Compound  Method  Remark  Result
Sr<sub>3</sub>W/a-ZrO<sub>2</sub> interface  r2SCAN with HSE06 band edges  a learned potential made the glass; doubtful  Schottky barrier height for holes 4.316 eV
Al(111) [Fm-3m] deposited on MgF<sub>2</sub>(100) [P4<sub>2</sub>/mnm]  r2SCAN+rVV10 with HSE06 band edges  this method failed a lab check: a barrier's change between two metals on one substrate  Schottky barrier height for electrons 2.13 eV; Schottky barrier height for holes 7.50 eV